DFT results

With DFT-LDA, we obtain for HfWCN (Pmn2$_{1}$, orthorhombic) (on the lattice of NbWCN) a computed band gap of 0.00 eV. With GGA-PBEsol, we obtain for magnesium zinc sulfide (MgZn$_{5}$S$_{6}$) (R3, rhombohedral) a density of 3.799 g/cm³, a mean distance to the nearest neighbour of 2.330 Å, a lattice constant a of 6.623 Å, a lattice constant c of 18.76 Å and a mean distance from the S site to its 4 nearest neighbours of 2.344 Å. With r2SCAN+rVV10, we obtain for hafnium molybdenum nitride (HfMoN$_{2}$) (P$\bar{6}$m2, hexagonal) (remark: doubtful: it includes the strain energy of another functional's geometry) an energy of formation of -1.17 eV per atom. With GGA-PBEsol, we obtain for rubidium copper oxide (Rb$_{3}$CuO$_{2}$) (P2$_{1}$/c, monoclinic) (+6.75% shear strain between [100] and [010]) a mean electron mass of 0.71 electron masses.